| formula | system | functional | remark | result |
|---|---|---|---|---|
| gas-phase ion-pair formation e⁻ + Zn(NMe2)2 → Zn(NMe2)⁺ + NMe2⁻ + e⁻ | - | B2GP-PLYP-D3(BJ)//ωB97X-D3(BJ) | not checked against measurements | thermodynamic threshold energy at 0 K 9.77 eV |
| a-InGaZnO4 (cooling rate 270 K/ps) | Zn atom (bonded to 4 O; 3.28 Å from the defect) at an O vacancy (charge +2; the missing O was bonded to 1 In, 1 Ga and 1 Zn; nearest metals In at 2.6 Å, Zn at 2.7 Å, Zn at 2.8 Å, Ga at 2.9 Å and In at 3.1 Å) | HSE06 on r2SCAN geometries | such values missed their lab check; a learned potential made the glass; includes a lasting rearrangement of the glass | ⁶⁷Zn quadrupole coupling constant (C_Q) 33.7 MHz |
| RhCl(CO)2(a) → RhCl(CO)(a) + CO(a) on chlorine-precovered rhodium (111) at 6.0 Cl nm⁻² | in-plane cell area 1.01 nm² | harmonic transition-state theory on rev-vdW-DF2 | this method missed its lab check on clean surfaces' barriers; any barrier to entering the layer is left out; may be too fast, as any rise to the separated fragments isn't counted | log10 of the probability of reaction per impinging gas molecule at 300 °C, provided the layer does not block it 0.0 |
| pair of neutral Cl and Ir atoms in vacuum | lowest electronic state found, classical scattering by the repulsive part of the potential, by centre-of-mass energy | scalar-relativistic ωB97M-V | not checked against measurements | diffusion cross section at 100 eV 4.02 Å²; diffusion cross section at 300 eV 2.59 Å²; diffusion cross section at 1000 eV 1.41 Å²; diffusion cross section at 3000 eV 0.727 Å² |
| fourth transition state in the aqueous cleavage of the Si-N bond of Si(NH2)2(OH)-NHSiH3 (a cluster model of silicon nitride) by HF | 3 further explicit waters, etchant at 1 mol/L, associative path; at this point: Si-F forms | ωB97M-V/SMD//B3LYP-D4 | - | WBI of the Si–N bond to the leaving group 0.72; IAO charge on the central Si atom 1.80 e; IAO charge q(N) of the leaving atom -1.20 e; Wiberg bond index (WBI) for the incipient Si–F bond 0.13 |
| wurtzite GaN with Ca on 16.7% of the cation sites and Si on 16.7% of the cation sites | stress-free, one quasi-random Ga32Ca8Si8N48 cell, single domain | r2SCAN+rVV10 | this method missed its lab check | piezo coefficient d31 -2.1 pm/V; piezo coefficient d15 -4.2 pm/V |
| free-standing monolayer 1H-MoS2 with a 21.8°, Mo-Mo-bonded 5-7 tilt boundary and one adsorbed Y atom | where it lands, in a periodic sheet of 120 atoms | HSE06+rVV10 on r2SCAN+rVV10 geometries | the cell has a second, opposite boundary | HOMO energy referenced to vacuum at the atom-bearing face -5.38 eV; lowest unoccupied level relative to vacuum on the atom side -4.65 eV |
| a (100) superlattice of rutile TiO2 and HfO2 | 1 and 1 cation planes in turn, stress-free, space group Cmm2 | r2SCAN+rVV10 | not checked against measurements | calculated energy gap 3.02 eV |